Calculated properties

Crystal	System	Theory	Si–H distance of the newly created bond at the product geometry [Å]
H-terminated Si(111) (one H per surface Si atom)	etch step (*Si)GeH3 + HF(g) + H2O(g) → *SiH + GeH3F(g) + H2O(g) (HF breaking the last Ge-Si back bond, with H2O as the proton's relay), 1.15 nm² surface cell	r2SCAN+rVV10	1.50